Computed values

Calculations on MgAg2F5 (space group Pbcn) with HSE06 yield a highest Ag on-site moment magnitude within atom-centered spheres of 0.32 Bohr magnetons and a highest F on-site moment magnitude within atom-centered spheres of 0.14 Bohr magnetons. Calculations on CaCdFeF6 (space group P42nm) with HSE06 yield a highest Fe on-site moment magnitude within atom-centered spheres of 3.49 Bohr magnetons. Calculations on RuRhSr2O8 (space group P1) with HSE06 yield a highest Rh on-site moment magnitude within atom-centered spheres of 0.87 Bohr magnetons, a highest Ru on-site moment magnitude within atom-centered spheres of 0.41 Bohr magnetons and a highest O on-site moment magnitude within atom-centered spheres of 0.38 Bohr magnetons. With HSE06, we obtain for CrSrTl2Cl6 (space group P-1) a highest Cr on-site moment magnitude within atom-centered spheres of 3.45 Bohr magnetons.